## BaTi2O5 in Pnma
r2SCAN+U results
bulk modulus: 111 GPa

## zinc-blende MgTe, (110) surface
DFT-r2SCAN results
semilocal electron affinity: 3.02 eV
semilocal ionisation energy: 6.12 eV

## MgHgSeS in R3m
r2SCAN+rVV10 results
binding energy of a hydrogen-like donor: 10.2 meV
orbital radius of a hydrogen-like donor: 57.6 Å
static permittivity that screens a point charge: 12.3

## SrRu2O6 in P-31m, (10-11) surface
DFT-r2SCAN results
adsorption energy of H on an anion: -1.03 eV

## rock-salt CaO
TASK results
calculated band gap: 5.25 eV
experimental value: band gap = 6.9 eV (direct, from optical data)

## TaCo3Ga2 in P-3m1
DFT-PBEsol results
bulk modulus: 214 GPa

## Mg3Ir4Sn in Pmmm
DFT-r2SCAN results
density: 13.09 g/cm³
energy above competing phases: 48 meV/atom
cohesive energy: 4.97 eV/atom
states at Fermi level: 0.28 per eV per atom

## HfZrRu2H6 in Fm-3m, (211) surface
DFT-r2SCAN results
remark: perhaps lowered by a distortion
surface energy: 0.12 J/m²

## Zr2Ni3 in Cmcm, (110) surface, ISPIN = 1
DFT-r2SCAN results
surface energy: 1.75 J/m²

## Ge4Se9 in Pca21, As_{Se} defect
r2SCAN+rVV10, against HSE06's band edges results
defect's donor level, below the conduction-band bottom: 1.63 eV
defect's acceptor level, above the valence-band top: 1.37 eV
defect's deepest level, from the nearer band edge: 0.91 eV
peak of the defect's emission: 1.11 eV
defect's classical barrier to capture: 1.18 eV

## Cu7Sn4ReSe4S8 in P1
DFT-r2SCAN results
volume: 21.6 Å³ per atom

## BiIn2S4 in P4/nnc
DFT-HSE06 results
calculated band gap: 2.71 eV